First-principles data

According to r2SCAN+rVV10, SiMe3Cl adsorbed on β-Si3N4(0001) with 6.0 Cl and 6.0 NH per nm² (coverage 0.67 per nm², intact) has a shortest nonbonded distance from adsorbate Cl to surface Cl of 3.55 Å and a largest change in Si-Cl bond length on adsorption of 0.010 Å.